formula; case; theory; remark; result
niobium impurity at the CSL Σ3 (112)[1-10] symmetric tilt boundary in face-centred cubic rhodium; Γ = 1/0.71 atoms/nm²; RPBE; only its sign in r2SCAN was checked against measurements; Rice-Wang change in the work of separation per solute atom (negative if embrittling) (solute at its most stable site on either fracture surface) -0.33 eV
B at the Σ27 (115)[1-10] symmetric tilt grain boundary in fcc Cu; one solute atom per 1.00 nm²; RPBE; only its sign in r2SCAN was checked against measurements; Rice-Wang change in the work of separation per solute atom (negative if embrittling) (solute at its most stable site on either fracture surface) 0.04 eV
Mg-doped Ir Σ5 (310)[001] symmetric tilt grain boundary (fcc); Γ = 1/0.94 atoms/nm²; RPBE; only its sign in r2SCAN was checked against measurements; Rice-Wang change in the work of separation per solute atom (negative if embrittling) (solute at its most stable site on either fracture surface) -0.73 eV
Mo at the Σ3 (111)[1-10] symmetric tilt grain boundary in bcc W; one solute atom per 0.70 nm²; DFT-r2SCAN; only its sign was checked against measurements; "Rice-Wang change in the work of separation per solute atom (negative if embrittling) (solute at its most stable site on either fracture surface) -0.31 eV; change in the work of separation per area (solute at its most stable site on either fracture surface) -0.07 J/m²"